Task: estimate the r2SCAN+rVV10 result for trigonal LaBaKBr6 [#163].
Answer: potassium 3p occupation number per atom 6.0, K 3p-band center vs. VBM (occupied states) -11.48 eV, barium 5p occupation number per atom 6.0, Ba 5p-band center vs. VBM (occupied states) -11.11 eV, lanthanum 5d occupation number per atom 1.6 and lanthanum 4f occupation number per atom 0.2

Task: estimate the r²SCAN result for tetragonal Ir2BaGeAs [#107].
Answer: germanium 4p occupation number per atom 3.1, EF-referenced center of mass of the occupied Ge 4p partial DOS -3.76 eV, arsenic 4s occupation number per atom 1.7, EF-referenced center of mass of the occupied As 4s partial DOS -12.22 eV, arsenic 4p occupation number per atom 3.7 and EF-referenced center of mass of the occupied As 4p partial DOS -4.80 eV

Q: What does r²SCAN give for monoclinic Cu2Pd6Fe3 [#12]?
A: The iron 3d occupation number per atom is 6.5, the EF-referenced center of mass of the occupied Fe 3d partial DOS is -3.57 eV, the palladium 4d occupation number per atom is 9.4, the EF-referenced center of mass of the occupied Pd 4d partial DOS is -3.19 eV, the copper 3d occupation number per atom is 9.8 and the EF-referenced center of mass of the occupied Cu 3d partial DOS is -2.61 eV.

Task: estimate the r²SCAN result for tetragonal Al5Ru4Co [#123].
Answer: cobalt 3d occupation number per atom 8.0, EF-referenced center of mass of the occupied Co 3d partial DOS -1.61 eV, ruthenium 4d occupation number per atom 7.6, EF-referenced center of mass of the occupied Ru 4d partial DOS -2.15 eV, aluminum 3p occupation number per atom 2.0 and EF-referenced center of mass of the occupied Al 3p partial DOS -3.77 eV